Computed values

* Si(100)-(2×1), with one H on each dimer atom, etch step Cl2(g) → Cl (on its neighbour Si) + Cl (on the site's own Si), with the surface's Si-Si (the named bond) parted (the first reaction of Cl2 near the Si-Si dimer bond of (*Si)2(*SiH)SiH), 1.18 nm² cell: RPBE//r²SCAN+rVV10 (remark: r2SCAN+rVV10 missed its lab check on barriers; another bond may react more easily) activation barrier relative to the adsorbed state 0.35 eV, apparent activation barrier relative to the separated reactants 0.50 eV, E$_{a}$,rev 3.10 eV, overall activation barrier (maximum energy increase from any state to a subsequent one) 0.50 eV
* OH-terminated a-SiO$_{2}$, 4.1 OH/nm², etch step (*O)3Si(OH) + H2O(g) → (*O)2Si(OH)2 + *OH (H2O breaking the Si-O back bond), Si site with initial Si–O bond lengths of 1.59, 1.61, 1.64 and 1.65 Å, cell area 1.45 nm²: RPBE//r²SCAN+rVV10 (remark: r2SCAN+rVV10 missed its lab check on barriers; a higher saddle may lie on the way; one patch of a glass that a learned potential made; one site of one small amorphous model; the surface is metastable, as it has a lower form) activation barrier relative to the adsorbed state 1.79 eV, apparent activation barrier relative to the separated reactants 1.34 eV, E$_{a}$,rev 2.23 eV